First-principles data

Calculations on a Zr_Hf center in monoclinic hafnium(IV) oxide [P21/c] (charge -1, spin 1/2, about C1 symmetry, nucleus: Hf with 7 O at 2.03 to 2.24 Å, 3.34 Å from the atom with the most spin) with HSE (remark: hardly checked against measurements for such a metal; the orbital term is left out, and may be large; the isotropic part lacks core polarization) yield a Hf-177 isotropic HFCC of -8.16 MHz and a ¹⁷⁷Hf anisotropic hyperfine parameter b (A∥ = a + 2b) of 1.33 MHz.